In incorporated on the Zn sublattice (In_Zn) in cubic ordered Mg0.25Zn0.75Se [P-43m] (ordered alloy) was studied in r²SCAN, where its distance from the In atom to its nearest neighbour, Se (charge +1) equals 2.57 Å and its displacement of the In atom from the lattice site (charge +1) equals 0.00 Å.